{"formula": "orthorhombic trimanganese carbide", "sg": "Pnma, No. 62", "xc": "DFT (r2SCAN)", "shear modulus [GPa]": 87, "Young's modulus [GPa]": 208}
{"formula": "hexagonal ScIn3O6", "sg": "P6/mmm, No. 191", "xc": "DFT (r2SCAN)", "volume [Å³/atom]": 12.8}
{"formula": "trigonal Mg2Fe2Se5", "sg": "P-3m1, No. 164", "xc": "r2SCAN+rVV10", "volume [Å³/atom]": 22.7}
{"formula": "monoclinic MgCdZnO3", "sg": "Pm, No. 6", "xc": "DFT (r2SCAN)", "volume [Å³/atom]": 11.4}